First-principles data

Sc12GaAl3 (space group P4/mmm, #123), neutral vacant aluminum site (site 2 of 2), 32-atom simulation cell; HSE06; density of states within about 0.4 eV of the Fermi level 1.159 states/eV per atom
Nb4GaC3 (space group P63/mmc, #194), phosphorus on the carbon site (site 1 of 2), 4.17% P-doped; r2SCAN; density of states within about 0.4 eV of the Fermi level 0.314 states/eV per atom
YZr5N6 (space group C2/m, #12), neutral vacant zirconium site (site 2 of 3), 36-atom simulation cell; HSE06; density of states within about 0.4 eV of the Fermi level 0.208 states/eV per atom
Hf3Ti5C2N4 (space group P1); HSE06; density of states within about 0.4 eV of the Fermi level 0.264 states/eV per atom